formula, space group, case, functional, remark, result
Rb2PdCr2Se4, Fmmm, -, r²SCAN+rVV10, -, K0 25 GPa
Sc₂Ti₃IrO₁₂, P321, -, r²SCAN+U, the magnetic order is undecided, site magnetic moment (max.) 1.01 Bohr magnetons; saturation magnetisation μ_0M_s 0.06 T; energy of the lowest non-ferromagnetic order relative to the ferromagnetic state -34 meV per magnetic atom
Al₂RhSe₅, C2/m, -, r2SCAN meta-GGA, -, ΔHf -0.8 eV/atom
Cs9TaAs8I6, P4, start: HSE06, GW (G0W0@HSE06), -, theoretical VBM–CBM gap 3.7 eV
Co3Pt, Pm-3m, "u: 6.9, double counting: fixed, bands: r2scan, kelvin: 600", "r²SCAN+DMFT at 600 K with U = 6.9 eV and a fixed double counting, paramagnetic", -, band gap of the paramagnetic state from DMFT 0.0 eV; largest persistent on-site moment along one axis in the paramagnetic DMFT solution 0.80 Bohr magnetons; highest DMFT-calculated instantaneous local moment along the quantization axis 1.61 Bohr magnetons
Ag3V4O12, C2, -, r2SCAN meta-GGA, -, V/N 14 Å³ per atom
CaNi3Se4, Imm2, -, r2SCAN meta-GGA, -, ΔHf -0.8 eV/atom
Cu3NiO4, P-1, -, r²SCAN+U, -, site magnetic moment (max.) 1.63 Bohr magnetons; saturation magnetisation μ_0M_s 0.14 T